First-principles data

According to DFT-r2SCAN, Co<sub>4</sub>P<sub>2</sub>Zr (P4<sub>2</sub>/mnm) has a magnetic moment of 0.7 μB per atom. At the DFT (LDA) level, the (110) surface of IrNi3 (P4/mmm) (5.5 Å film) shows a magnetic moment of 0.4 μB per atom. At the DFT-PBEsol level, a (001)-oriented clinopyroxene GeMnO<sub>3</sub> surface (film thickness 10.3 Å) (remark: not the ground state) shows a magnetic moment of 1.0 μB per atom. According to DFT-r2SCAN, Br<sub>3</sub>NiRb (P6<sub>3</sub>/mmc) (remark: not the ground state) has a magnetic moment of 0.4 μB per atom. According to DFT-HSE06, Co<sub>4</sub>Pd (R-3m) has a magnetic moment of 1.6 μB per atom. According to DFT-HSE06, CrO<sub>4</sub>Pr (I4<sub>1</sub>/amd) has a magnetic moment of 0.5 μB per atom. According to DFT-HSE06, the (110) surface of CrCo5Ga4 (P4/mmm) (8.0 Å film) has a magnetic moment of 0.9 μB per atom. According to DFT-r2SCAN, FeMn<sub>2</sub>NiPd<sub>7</sub>Pt (Cm) has a magnetic moment of 1.2 μB per atom. According to SCAN+rVV10, MgMnTe2 (P-4m2) (remark: not the ground state) has a magnetic moment of 1.2 μB per atom. According to MVS, MnNSc<sub>3</sub> (R-3c) has a magnetic moment of 0.9 μB per atom. According to DFT-r2SCAN, a (11-20)-oriented GdO<sub>2</sub>Rb surface (R-3m) (film thickness 3.5 Å) has a magnetic moment of 1.8 μB per atom. According to DFT-PBEsol, the (11-20) surface of MnPtAl (P63/mmc) (4.3 Å film) has a magnetic moment of 1.3 μB per atom. According to DFT-PBEsol, Cs2IrCl4Br2 (I4/mmm) has a magnetic moment of 0.1 μB per atom. According to DFT-r2SCAN, a (100)-oriented Fe<sub>4</sub>Ni<sub>5</sub> surface (I4/mmm) (film thickness 7.5 Å) has a magnetic moment of 1.8 μB per atom. At the DFT-PBEsol level, a (100) slab of CoScZr<sub>2</sub> (~9 Å thick, indexed on the ordered crystal's axes, outermost Co replaced by Fe) shows a magnetic moment of 0.1 μB per atom. At the HSEsol level, a (110)-oriented M-type GdO<sub>4</sub>Ta surface (film thickness 4.8 Å) shows a magnetic moment of 1.2 μB per atom.